{"compound": "bare α-Al2O3(1-102)", "system": "recoil ejection of Al from the surface, T = 0 K, cell area A = 1.22 nm², E_recoil = 19.8 eV, outward and ⊥ surface, Al bound to 5 substrate O atoms, height −0.41 Å relative to the topmost atom, single trajectory", "method": "r2SCAN molecular dynamics", "upward displacement of the Al atom at 42.14 fs [Å]": 3.53, "upward displacement of the Al atom at 51.17 fs [Å]": 4.05, "upward displacement of the Al atom at 61.05 fs [Å]": 4.55, "upward displacement of the Al atom at 71.77 fs [Å]": 5.05, "upward displacement of the Al atom at 83.26 fs [Å]": 5.54}
{"compound": "bare Al(111) surface", "system": "recoil ejection of Al from the surface, kick 25° from the outward normal at a random open azimuth to the Al atom, which has 9 Al-Al bonds to the surface and is outermost, 0.83 nm² cell at 0 K, one trajectory after a recoil of 5.38 eV", "method": "r2SCAN molecular dynamics", "upward displacement of the Al atom at 75.45 fs [Å]": 3.51, "upward displacement of the Al atom at 92.78 fs [Å]": 4.02, "upward displacement of the Al atom at 115.39 fs [Å]": 4.56, "upward displacement of the Al atom at 140.2 fs [Å]": 5.05}
{"compound": "bare AlN(10-10)", "system": "recoil ejection of Al from the surface, kick along the outward normal to the Al atom, which has 3 Al-N bonds to the surface and lies 0.21 Å below the highest atom, 0.93 nm² cell at 0 K, one trajectory after a recoil of 13.92 eV", "method": "r2SCAN molecular dynamics", "upward displacement of the Al atom at 5.49 fs [Å]": 0.54, "upward displacement of the Al atom at 11.51 fs [Å]": 1.07, "upward displacement of the Al atom at 17.22 fs [Å]": 1.52, "upward displacement of the Al atom at 25.21 fs [Å]": 2.05, "upward displacement of the Al atom at 34.24 fs [Å]": 2.58, "upward displacement of the Al atom at 42.66 fs [Å]": 3.02}